Calculations on CaY₂O₄ (Pnma, no. 62) with hybrid DFT (HSE06) yield a computed VBM–CBM gap of 5.32 eV.
With G0W0 with spin-orbit coupling, we obtain for Mg₃ZnSc₈Se₁₆ (P2/m, no. 10) a computed VBM–CBM gap of 1.92 eV.
With hybrid DFT (HSE06), we obtain for ordered Mg₀.₇₅Zn₀.₂₅Te (Pmn2₁, no. 31) a computed VBM–CBM gap of 2.98 eV.
Calculations on Ga₄Ge₃O₁₂ (C2/m, no. 12) with hybrid DFT (HSE06) yield a computed VBM–CBM gap of 3.96 eV.
Calculations on GdBi₃₁O₁₆Se₃₁S (P4mm, no. 99) with hybrid DFT (HSE06) yield a computed VBM–CBM gap of 1.21 eV.
Calculations on Co₃NiIr₂ (Pm, no. 6) with DFT (r2SCAN) yield a computed VBM–CBM gap of 0.00 eV.
With hybrid DFT (HSE06), we obtain for Ge₃Sb₄O₁₂ (I4̄3d, no. 220) a computed VBM–CBM gap of 4.80 eV.
With hybrid DFT (HSE06), we obtain for GeSiH2Cl2 (Pmmn) a computed VBM–CBM gap of 3.56 eV.
With DFT (r2SCAN), we obtain for CaLaGe₃ (Cmcm, no. 63) a computed VBM–CBM gap of 0.00 eV.
Calculations on Sm₂BiSb (P6̄m2, no. 187) (spin-unpolarized) with DFT (r2SCAN) (remark: 4f levels left out) yield a computed VBM–CBM gap of 0.00 eV.
Calculations on Pt₈Ga (I4/mmm, no. 139) with DFT (r2SCAN) yield a computed VBM–CBM gap of 0.00 eV.
Calculations on Ba₂HfSe₄ (Cmce, no. 64) with hybrid DFT (HSE06) yield a computed VBM–CBM gap of 1.79 eV.
With r2SCAN0, we obtain for Cs₁₅Ca₁₆VI₁₆Br₃₂ (Cm, no. 8) a computed VBM–CBM gap of 3.04 eV.
With GW (G0W0@r2SCAN), we obtain for Al₂VO₄(PO₄) (C2, no. 5) a computed VBM–CBM gap of 7.24 eV.
With hybrid DFT (HSE06), we obtain for ThHf₂O₆ (P2₁/c, no. 14) a computed VBM–CBM gap of 5.76 eV.
With hybrid DFT (HSE06), we obtain for K2InGaS4 (C2/c) a computed VBM–CBM gap of 3.39 eV.